DFT results

compound; case; functional; remark; removal energy (at the easiest site found, with any ligands taken from the surface) [eV]
initially bare Si(111), with adatoms and rest atoms (2×2), after adsorbing 1.3 Cl per nm²; removal of one surface atom as SiCl(g), 1.53 nm² cell; r2SCAN+rVV10; "not checked against measurements; an upper bound"; 6.07